Computed values

With r2SCAN+U shifted to the HSE06 gap, we obtain for Ba2Co(BO3)2 (C2/m) a lowest photon energy with direct absorption coefficient α_dir ≥ 1 μm⁻¹ of 5.21 eV, a calculated onset–gap separation (E_onset − E_gap) of 0.57 eV, a lowest photon energy with direct absorption coefficient α_dir ≥ 10 μm⁻¹ of 6.24 eV, a direct optical absorption coefficient α at λ = 589 nm of 0.00 per μm and a η_max of an ideal 0.5 μm thick solar cell (direct transitions only) of 0.0 %. With DFT-r2SCAN, we obtain for LiNa₃O₅Te (P-1, triclinic) a ΔH_f of -1.76 eV/atom.